DFT results

formula	symmetry	system	theory	relative energy taking the P3m1 atomic ordering with 33% unlike-species pairs as zero [meV atom⁻¹]
GaAlN2	P3m1	P3m1 order with 17% unlike pairs	PET-OMat-S (machine-learned potential)	-0.419
AlGa2N3	P3m1	P3m1 ordered phase, 17% dissimilar pairs	LDA	-1.029